First-principles data

Within hybrid DFT (HSE06), MgZn2Be3S6 (space group Pna21) is found to have a calculated minimum vertical gap between the valence and conduction bands of 4.89 eV.
Within r2SCAN+rVV10, CuNbF8 (space group P-1) is found to have a magnetic moment of 0.0 μB/atom.
Ir3 La1 Ni2 (space group #191) was studied in DFT (r2SCAN), where its formation energy from the elements equals -0.5 eV per atom.
Within DFT (r2SCAN), La1 Ni1 O3 (space group #148) is found to have a magnetic moment of 0.0 μB/atom.